Computed values

Formula	Symmetry	Case	Theory	Theoretical band gap [eV]
tetragonal YPd2Sn2	P4/nmm, no. 129	(100) surface plane, 8.8 Å film	HSE06	0.00